the gas-phase dissociation TiPhCl3 → TiCl3 + Ph / r2SCAN-D4//ωB97X-D3(BJ) (remark: not checked against measurements) / D_0 2.71 eV